DFT results

At the r²SCAN level, Cu5Ni4 in I4/mmm shows a number of electrons in occupied 3d states per Ni atom of 8.9, a centroid of the occupied Ni 3d PDOS (EF = 0) of -1.74 eV, a number of electrons in occupied 3d states per Cu atom of 9.8 and a centroid of the occupied Cu 3d PDOS (EF = 0) of -3.04 eV.